Simulation summary

formula & space group & method & result \\
\hline
trigonal Yb$_2$H$_3$Br & P$\bar{3}$m1 & DFT (PBEsol) & conduction-band effective mass 0.40 m0 \\
rhombohedral In$_6$GaAs$_2$Sb$_5$ & R3m & DFT (r2SCAN) & heat of formation -0.24 eV per atom \\